Computed values

r2SCAN meta-GGA run on amorphous In-Ga-Zn oxide (In:Ga:Zn = 2:1:2), O atom (bonded to 1 In, 1 Ga and 1 Zn; 3.03 Å from the defect) at interstitial H (charge +1; as a hydroxyl; nearest metals Ga at 2.4 Å, Zn at 2.4 Å, Ga at 2.9 Å, Zn at 3.0 Å and In at 3.3 Å) (remark: such values missed their lab check; a learned potential made the glass) finished: ¹⁷O QCC (C_Q) = -3.56 MHz, EFG asymmetry parameter η = 0.87
HSE06 ΔSCF run on (001) silicon with a nitrided SiO2 dielectric, N atom (bonded to 3 Si at 1.73 to 1.83 Å; 3.2 Å from the defect's centre; 0.3 Å into the amorphous SiO2 from the interface) at a Si dangling bond (backed by three Si) with N in place of the Si (charge 0; 1.8 Å into the Si from the interface) in a stack (remark: atoms' shifts narrowly missed their lab check; one small model of the interface) finished: N 1s CLS vs. the same atom with the defect absent = 0.10 eV
r²SCAN+rVV10 run on 3-atom In cluster on the bare, p(2×2)-reconstructed Ge(100) surface with buckled dimers, unreacted with the surface (remark: this method missed its lab check; may include a change of the surface itself) finished: energy of the heaped or upright form relative to the flat-lying form = 1.44 eV
r²SCAN+rVV10 run on one Al adatom on graphene stretched biaxially by 3% finished: d(ad–C), shortest, most stable site = 2.56 angstrom, zad − z_top(clean) at the lowest-energy site = 2.08 angstrom, Bader charge at the lowest-energy site = 0.83 e, size of the adatom's Hirshfeld spin moment at its lowest-energy binding site = 0.00 Bohr magnetons
HSE06 on r²SCAN geometries run on amorphous In-Ga-Zn oxide (In:Ga:Zn = 1:1:2), O atom (bonded to 1 In, 1 Ga and 2 Zn; 2.43 Å from the defect) at interstitial H (charge -1; as H on metal; nearest metals Ga at 1.7 Å, In at 1.9 Å, Zn at 2.8 Å, Zn at 2.9 Å and Zn at 3.2 Å) (remark: such values missed their lab check; a learned potential made the glass; usually not the lowest form at this charge) finished: ¹⁷O QCC (C_Q) = 2.62 MHz
HSE06 hybrid DFT run on A-La2O3, H_i-Hf_La, charge -1, spin 1/2, about Cs symmetry, nucleus: H with 1 Hf at 2.10 Å and 4 La at 2.53 to 2.90 Å, part of the defect, 5.99 Å from the atom with the most spin (remark: a lower, rearranged state exists; the cell is far too small for this state) finished: ¹H isotropic hyperfine coupling constant = 4.10 MHz, axial component b of the ¹H hyperfine tensor (with A∥ = a + 2b) = 0.36 MHz, spin-up minus spin-down electron count in the atom's Voronoi cell = 0.002 electrons, s-orbital spin population in the atom's PAW sphere = 0.001 electrons
r2SCAN meta-GGA run on an extra N atom in amorphous Ta4N, in one cell, at the most stable site, with nearby atoms Ta 2.14, Ta 2.15, Ta 2.18, Ta 2.20, Ta 2.27, Ta 2.30 Å away (remark: a learned potential made the glass) finished: ν_min of the three N modes (host fixed) = 394 cm^-1, N vibrational frequency (host atoms fixed, middle of three modes) = 513 cm^-1, nitrogen vibrational wavenumber in the fixed host (highest of three modes) = 590 cm^-1
GGA-PBEsol run on hydroxylated monoclinic ZrO2(-111), with 4.5 bridging OH per nm², band of the rock of CH3 bonded to Si (mixed with the antisymmetric Si-C stretch of CH3 bonded to Si; the lower in wavenumber of 2 such; 2 modes per cell) at the reacting site after the step O-H* + SiMe3(NMe2) → O-SiMe3* + HNMe2, 1.3 nm² cell (remark: such values missed their lab check in r2SCAN+rVV10; the product may have lower forms) finished: intensity-weighted centroid of the harmonic frequencies = 732 cm^-1